{"compound": "low-density a-InGaZnO₄ model with ρ = 5.24 g·cm⁻³", "system": "Zn atom (bonded to 4 O; 2.58 Å from the defect) at interstitial H (charge -1; as a hydroxyl; nearest metals In at 2.4 Å, In at 2.5 Å, Zn at 2.6 Å, Zn at 2.8 Å and Ga at 3.1 Å)", "method": "r2SCAN", "remark": "not checked against measurements; a learned potential made the glass; metals trap two of the electrons, and in HSE06 such forms are almost never as stable as charge +1; includes a lasting rearrangement of the glass; without the cell's charged background, about 0.2 eV higher per unit of positive charge; with the core hole its sign may differ", "ΔEB(Zn 1s, initial state) with respect to the pristine-film Zn average [eV]": -0.31, "initial-state Zn 1s core-level binding energy shift relative to the same atom in the defect-free structure [eV]": -0.19}